3C-SiC, vacancy on the Si sublattice neighboring a P substitutional on Si, 3C, q = -1, Cs symmetry by r2SCAN => length of the shortest P–C bond at the defect center 1.704 Å, total magnetic moment (spin contribution) 2 Bohr magnetons